Calculated properties

| compound | functional | remark | thermodynamic energy threshold E_thr at 0 K [eV] |
|---|---|---|---|
| RuO₂F⁺ formation from gas-phase RuO₂F₂ (e⁻ + RuO₂F₂ → RuO₂F⁺ + F + 2e⁻) | B2GP-PLYP-D3(BJ)//ωB97X-D3(BJ) | not checked against measurements; the double hybrid and the other functionals disagree; a ground state's spin is unsure; spin-contaminated | 15.17 |
| the gas-phase dissociative ionization e⁻ + RhCp(C2H4)(CO) → RhCp(CO) + C2H4⁺ + 2 e⁻ | ωB97M-V//ωB97X-D3(BJ) | not checked against measurements; a ground state's spin is unsure | 12.12 |